Computed values

crystal, symmetry, system, functional, electronic density of states near the Fermi level (within about 0.2 eV) [states/eV per atom]
HfNiGe2, P4/nmm, "(100) surface, 5.7 Å film", HSE06, 0.412